First-principles data

According to MACE-MPA-0 (machine-learned potential), Ba2SnPbO6 in Fm-3m has a bulk modulus of 120 GPa.
At the PBE level, Zr2TiSiO8 in I-4m2 shows a bulk modulus of 195 GPa.